In17Mo4S32 (R3m, No. 160), native In interstitial | r²SCAN | binding energy for single-In insertion 0.08 eV | ΔV on adding one In atom 31.6 Å^3 | change in total magnetic moment of the cell on adding one In atom -1 μ_B